According to r²SCAN, ScNi2F8 (space group No. 121) has a magnetization M of 0.46 Bohr magnetons per atom.

According to PBEsol, SnSiGe2 (space group R3m) (+2% biaxial strain in the (10-10) plane, other dimensions held) has a mean NN distance of 2.492 Å, a shortest Ge–X distance (X in the first shell) of 2.430 Å and a maximum first-shell bond length around germanium of 2.692 Å.

At the PET-MAD-S 1.6 (machine-learned potential) level, ordered AgInS0.5Se1.5 (space group No. 5) (uniaxial strain ∥ [100]: -2.25%, transverse dimensions constant) shows an E(ε) − E(0) of 2.740 meV/atom and a σ (uniaxial, tension positive) of -1.420 GPa.

At the PBE level, MnFe2Ni3 (space group No. 10) shows a near-Fermi-level density of states (DOS, window half-width ≈ 0.2 eV) of 0.769 states/eV per atom, a spin polarization near the Fermi level of -27.65 % and a largest local spin magnetic moment μ_spin of 3.133 Bohr magnetons.

According to PBE, PbSi2 (space group No. 12) ((001) in-plane biaxial strain of +0.8%) has a maximum first-shell bond length around lead of 3.001 Å and a strain component in the direction normal to (001) of -0.571 %.

At the PBEsol level, Na2HCl (space group No. 166) ((0001) in-plane biaxial strain of +3%) shows an average volume per atom of 19.1 Å³ per atom.

According to GW (G0W0@LDA), KF (space group Fm-3m) (-1% uniaxial strain along [001]) has a theoretical direct band gap of 10.22 eV. Experiment gives unstrained KF (Fm-3m) a band gap of 10.8 eV.

At the SevenNet-0 (machine-learned potential) level, YNi4Al (space group No. 187) shows an elastic stiffness coefficient c44 of 66.74 GPa.

According to PBE, kieserite-type H2NiSeO5 (remark: doubtful) has an electron effective mass of 3.55 m₀.

At the GFN1-xTB (tight binding) level, diamond cubic Si shows a shear modulus (VRH average) of 46.98 GPa, a VRH-averaged elastic modulus E of 118.8 GPa, an elastic stiffness coefficient c11 of 129.3 GPa, an elastic stiffness coefficient c12 of 61.36 GPa, an elastic stiffness coefficient c44 of 58.40 GPa and a VRH Poisson's ratio of 0.264. Measurements on it find a shear modulus of 64.1 GPa, a Young's modulus of 160 GPa (298 K), a C11 of 165.64 GPa (diamond, single crystal), a C12 of 63.93 GPa (diamond, 298 K, p-type, 410 ohm cm, ultrasound), a C44 of 80 GPa (cubic, single crystal, 298 K, adiabatic) and a Poisson's ratio of 0.22 (298 K).

At the PBEsol level, Na2As2SnS6 (space group No. 147) shows a ρ_calc of 3.432 g cm⁻³, a mean NN distance of 2.432 Å, a unit cell dimension a of 6.534 Å, a c-axis lattice parameter of 6.633 Å and an average distance from the Na site to its 7 nearest neighbors of 2.974 Å.

At the GLLB-SC level, BaSrHf2O6 (space group P4/mmm) (-1% uniaxial strain along [110]) (remark: doubtful) shows a harmonic mean of the directional hole effective masses of 1.461 m₀.

According to rVV10, SnWS2Se2 (space group No. 156) (remark: without LO-TO splitting) has a highest Γ-point phonon frequency of 328 cm-1.

According to PET-OMat-S (machine-learned potential), TaV6N7 (space group No. 148) has an enthalpy of formation of -1.05 eV/atom.

According to PBEsol, a sheet of WZrS4 (+1% uniaxial strain in its plane, at right angles to a shortest lattice vector) has a theoretical band-gap energy of 0.00 eV.

At the PBE level, Hf4RuN5 (space group I4/mmm) shows an enthalpy of formation of -1.34 eV/atom.